With r²SCAN, we obtain for an O atom (bonded to 2 Ga and 1 Zn; 2.81 Å from the defect) at an O vacancy holding one H (charge -1; as H on metal; the missing O was bonded to 2 In and 1 Zn; nearest metals In at 1.6 Å, In at 1.8 Å, Zn at 2.2 Å, Zn at 2.6 Å and In at 3.4 Å) in low-density amorphous InGaZnO4 (5.24 g/cm³) (remark: such values missed their lab check; a learned potential made the glass; metals trap two of the electrons, and in HSE06 such forms are almost never as stable as charge +1; the sign means little, as η is near 1) a ¹⁷O QCC (C_Q) of 4.35 MHz and an EFG asymmetry parameter η of 0.91.